We ran HSEsol on Na2GeTe4 in P21/c and found that its ΔHf is -0.48 eV/atom. We ran r2SCAN+U on triclinic CrV3O6 in No. 1 and found that its ΔHf is -2.48 eV/atom. We ran r2SCAN on trigonal Y3Rh2Cu in No. 164 and found that its ΔHf is -0.66 eV/atom. We ran r2SCAN on tetragonal Ta2CoB2 in No. 127 and found that its ΔHf is -0.70 eV/atom. When triclinic MnC4N4H20Te2 in No. 2 is calculated with r2SCAN+rVV10, the ΔHf is -0.25 eV/atom. We ran r2SCAN on rhombohedral LuSc(BO3)2 in No. 148 and found that its ΔHf is -3.30 eV/atom. When alpha-zirconium in No. 194 is calculated with r2SCAN, the ΔHf is 0.01 eV/atom. When cubic Mn2FeSi in No. 216 is calculated with r2SCAN, the ΔHf is -0.22 eV/atom. When orthorhombic SrZnSnSe4 in No. 23 is calculated with r2SCAN+rVV10, the ΔHf is -1.08 eV/atom. When InNbO4 in P2/c is calculated with r2SCAN, the ΔHf is -2.51 eV/atom. We ran r2SCAN on trigonal silver aluminum sulfide (AgAlS2) in No. 156 and found that its ΔHf is -0.84 eV/atom. We ran r2SCAN on cubic Mn2RuGe in No. 216 and found that its ΔHf is -0.22 eV/atom.